First-principles data

Task: estimate the one-shot HSE06 on r2SCAN+rVV10 orbitals and geometries result for an m-Hf0.5Zr0.5O2 (-111) slab in vacuum (P21/c, 5 cation layers) (Hf and Zr ordered on alternate planes, bare 1×2 slab) (remark: not checked against measurements; the k-mesh can miss a band edge).
Answer: ionisation energy I (mean of top and bottom faces) 7.58 eV, depth of the conduction band minimum below the vacuum level, averaged over both faces 2.40 eV and theoretical VBM–CBM gap (counting any surface states) 5.18 eV

Task: estimate the HSE06 on r2SCAN+rVV10 geometries result for a free-standing (010) film of 6 cation layers cut from polar orthorhombic (Pca21) HfO2 (polar axis c, with 2 × (O added as a peroxide) on each face per 26 Å² cell) (remark: this method missed its lab check; the k-mesh can miss a band edge).
Answer: ionization energy from the bulk VBM at the surface with the higher vacuum level 10.47 eV and IP (bulk VBM, lower-vacuum-level side) 9.03 eV

Q: What does r2SCAN+rVV10 give for a freestanding ZrO2 membrane with (110) faces and 6 cation layers, derived from the tetragonal P42/nmc polymorph (orientation given for a 3.6 × 3.6 × 5.2 Å bulk cell, each surface carrying 1 adsorbed NH3 per 26 Å²) (remark: the same calculation in HSE06 missed its lab check; it may have no barrier to the lower form; sensitive to the arrangement of H; only metastable; the k-mesh can miss a band edge)?
A: The ionization energy from the bulk VBM at the surface with the higher vacuum level is 6.72 eV and the IP (bulk VBM, lower-vacuum-level side) is 6.67 eV.